{"formula": "CdZn2SSe2", "sg": "I-4m2, No. 119", "case": "Bi(Se), 1 of 10 replaced", "xc": "r²SCAN", "ΔE_sub [eV]": 2.99}